MACE-MPA-0 (machine-learned potential) run on AlGa3C2O2 (Pm) (remark: doubtful: it includes the strain energy of another functional's geometry) finished: ΔE_mix vs. R3m Ga2CO and R3m Al2CO = -66.55 meV per atom